tetragonal Mo2CuNiAl8 [P4/mmm], (100) plane strained biaxially by -3.6%; PET-MAD-S 1.6 (machine-learned potential); strain energy per atom 25.23 meV/atom; average in-plane normal stress (+ tensile, − compressive) -6.717 GPa